First-principles data

With PET-OMat-S (machine-learned potential), we obtain for indium incorporated on the silicon sublattice (In(Si)) in Cu2FeSiS4 [Pmn21, #31] (substitution level 1/4) an energy of substitution of 0.34 eV.

With PET-OMat-S (machine-learned potential), we obtain for ruthenium incorporated on the yttrium sublattice (Ru(Y)) in YB6 [Pm-3m, #221] (substitution level 1/8) an energy of substitution of 4.52 eV.